Calculated properties

When the gas-phase reaction Sn(NMe2)4 → Sn(NMe2)3 + NMe2 is calculated with a collision-limit estimate on r2SCAN-D4//PBE0-D3(BJ) (remark: not checked against measurements), the log10 of an upper bound on the high-pressure rate constant in s⁻¹ at 200 °C is 0.8, the log10 of an upper bound on the high-pressure rate constant in s⁻¹ at 300 °C is 4.2 and the log10 of an upper bound on the high-pressure rate constant in s⁻¹ at 400 °C is 6.7. We ran a collision-limit estimate on CCSD(T)//PBE0-D3(BJ) on the gas-phase reaction In(nBu)Cl2 → InCl2 + nBu (remark: not checked against measurements) and found that its log10 of an upper bound on the high-pressure rate constant in s⁻¹ at 200 °C is -8.6, its log10 of an upper bound on the high-pressure rate constant in s⁻¹ at 300 °C is -3.6 and its log10 of an upper bound on the high-pressure rate constant in s⁻¹ at 400 °C is -0.1. We ran a collision-limit estimate on CCSD(T)//PBE0-D3(BJ) on the gas-phase reaction AlMe2Br → AlMeBr + Me (remark: not checked against measurements) and found that its log10 of an upper bound on the high-pressure rate constant in s⁻¹ at 200 °C is -19.9, its log10 of an upper bound on the high-pressure rate constant in s⁻¹ at 300 °C is -13.3 and its log10 of an upper bound on the high-pressure rate constant in s⁻¹ at 400 °C is -8.6. When the gas-phase reaction PH2(tBu) → PH(tBu) + H is calculated with a collision-limit estimate on ωB97M-V//PBE0-D3(BJ) (remark: not checked against measurements), the log10 of an upper bound on the high-pressure rate constant in s⁻¹ at 200 °C is -21.2, the log10 of an upper bound on the high-pressure rate constant in s⁻¹ at 300 °C is -14.5 and the log10 of an upper bound on the high-pressure rate constant in s⁻¹ at 400 °C is -9.8. When the gas-phase reaction NbCl4(NEt2) → NbCl4 + NEt2 is calculated with a collision-limit estimate on ωB97M(2)//PBE0-D3(BJ) (remark: not checked against measurements), the log10 of an upper bound on the high-pressure rate constant in s⁻¹ at 200 °C is -8.5, the log10 of an upper bound on the high-pressure rate constant in s⁻¹ at 300 °C is -3.6 and the log10 of an upper bound on the high-pressure rate constant in s⁻¹ at 400 °C is -0.1. We ran a collision-limit estimate on ωB97M(2)//PBE0-D3(BJ) on the gas-phase reaction MoCp(allyl)(CO)2 → MoCp(CO)2 + allyl (remark: not checked against measurements; a ground state's spin is unsure) and found that its log10 of an upper bound on the high-pressure rate constant in s⁻¹ at 200 °C is -19.4, its log10 of an upper bound on the high-pressure rate constant in s⁻¹ at 300 °C is -12.4 and its log10 of an upper bound on the high-pressure rate constant in s⁻¹ at 400 °C is -7.6. We ran a collision-limit estimate on PBE0-D3(BJ) on the gas-phase reaction SiCl2(SMe2) → SiCl2 + Me2S (remark: not checked against measurements) and found that its log10 of an upper bound on the high-pressure rate constant in s⁻¹ at 200 °C is 8.5, its log10 of an upper bound on the high-pressure rate constant in s⁻¹ at 300 °C is 10.1 and its log10 of an upper bound on the high-pressure rate constant in s⁻¹ at 400 °C is 11.2. We ran a collision-limit estimate on CCSD(T)//PBE0-D3(BJ) on the gas-phase reaction GaH2Me → GaH2 + Me (remark: not checked against measurements) and found that its log10 of an upper bound on the high-pressure rate constant in s⁻¹ at 200 °C is -17.3, its log10 of an upper bound on the high-pressure rate constant in s⁻¹ at 300 °C is -11.1 and its log10 of an upper bound on the high-pressure rate constant in s⁻¹ at 400 °C is -6.8. We ran a collision-limit estimate on r2SCAN-D4//PBE0-D3(BJ) on the gas-phase reaction AlH2(vinyl) → AlH2 + vinyl (remark: not checked against measurements) and found that its log10 of an upper bound on the high-pressure rate constant in s⁻¹ at 200 °C is -20.6, its log10 of an upper bound on the high-pressure rate constant in s⁻¹ at 300 °C is -13.9 and its log10 of an upper bound on the high-pressure rate constant in s⁻¹ at 400 °C is -9.1. We ran a collision-limit estimate on ωB97M-V//PBE0-D3(BJ) on the gas-phase reaction ZrBr(NMe2)3 → ZrBr(NMe2)2 + NMe2 (remark: not checked against measurements) and found that its log10 of an upper bound on the high-pressure rate constant in s⁻¹ at 200 °C is -21.5, its log10 of an upper bound on the high-pressure rate constant in s⁻¹ at 300 °C is -14.2 and its log10 of an upper bound on the high-pressure rate constant in s⁻¹ at 400 °C is -9.1. We ran a collision-limit estimate on r2SCAN-D4//PBE0-D3(BJ) on the gas-phase reaction BMe2(OSiH3) → BMe(OSiH3) + Me (remark: not checked against measurements) and found that its log10 of an upper bound on the high-pressure rate constant in s⁻¹ at 200 °C is -25.3, its log10 of an upper bound on the high-pressure rate constant in s⁻¹ at 300 °C is -17.7 and its log10 of an upper bound on the high-pressure rate constant in s⁻¹ at 400 °C is -12.3. When the gas-phase reaction Sc(OMe)3 → Sc(OMe)2 + OMe is calculated with a collision-limit estimate on PBE0-D3(BJ) (remark: not checked against measurements), the log10 of an upper bound on the high-pressure rate constant in s⁻¹ at 200 °C is -31.8, the log10 of an upper bound on the high-pressure rate constant in s⁻¹ at 300 °C is -23.1 and the log10 of an upper bound on the high-pressure rate constant in s⁻¹ at 400 °C is -17.0.